{"formula": "fluorinated m-HfO₂(-111) slab with F coverage of 18.3 nm⁻²", "case": "one impact of a neutral 50 eV Ar atom, incident along the normal, aimed at a point 0.1 Å from the highest atom, which is F, on a line that passes 0.08 Å from F 1.8 Å above the top and 0.69 Å from Hf at the top, slab at 0 K", "xc": "r2SCAN molecular dynamics", "remark": "one trajectory, not a mean", "maximum depth d_max of Ar below the topmost host atom (negative above it) [Å]": -2.34, "distance of closest approach between the projectile and any F atom [Å]": 1.30, "distance of closest approach between the projectile and any Hf atom [Å]": 2.59, "maximum O recoil energy in the slab [eV]": 1.77, "maximum Hf recoil energy in the slab [eV]": 10.13, "maximum F recoil energy in the slab [eV]": 28.96}
{"formula": "amorphous SiO2 with 4.1 Si-CH3 per nm²", "case": "one impact of a neutral 15 eV Ar atom, incident along the normal, aimed at a point 0.1 Å from the highest Si atom, on a line that passes 1.28 Å from H 1.7 Å above the top and 1.40 Å from C 0.8 Å above the top, slab at 0 K", "xc": "r2SCAN molecular dynamics", "remark": "one trajectory, not a mean; a learned potential made the glass", "maximum depth d_max of Ar below the topmost host atom (negative above it) [Å]": -1.09, "distance of closest approach between the projectile and any C atom [Å]": 2.21, "distance of closest approach between the projectile and any H atom [Å]": 1.93, "distance of closest approach between the projectile and any O atom [Å]": 1.97, "distance of closest approach between the projectile and any Si atom [Å]": 1.79}
{"formula": "Si0.5Ge0.5(100)-(2×1), with one Cl on each dimer atom", "case": "one impact of a neutral 35 eV Ar atom, incident along the normal, aimed at a point 0.1 Å from the highest atom, which is Cl, on a line that passes 0.10 Å from Cl 2.0 Å above the top and 0.75 Å from Ge at the top, slab at 0 K", "xc": "r2SCAN molecular dynamics", "remark": "one trajectory, not a mean", "maximum depth d_max of Ar below the topmost host atom (negative above it) [Å]": -3.06, "distance of closest approach between the projectile and any Cl atom [Å]": 1.45, "distance of closest approach between the projectile and any Ge atom [Å]": 3.24, "maximum Si recoil energy in the slab [eV]": 4.61, "maximum Ge recoil energy in the slab [eV]": 19.85, "maximum Cl recoil energy in the slab [eV]": 16.98}
{"formula": "clean (100) surface of silicon with buckled dimers in a p(2×2) arrangement", "case": "one impact of a neutral 35 eV Ar atom, incident along the normal, aimed at a point 0.1 Å from the highest Si atom, on a line that passes 0.10 Å from Si at the top and 1.82 Å from Si 1.4 Å below the top, slab at 0 K", "xc": "r2SCAN molecular dynamics", "remark": "the slab is thin for this impact; one trajectory, not a mean", "maximum depth d_max of Ar below the topmost host atom (negative above it) [Å]": 0.31}